Task: estimate the HISS result for CrFeIr2 [Pmmm, orthorhombic] (+3% biaxial strain in the (001) plane).
Answer: calculated band gap 0.0 eV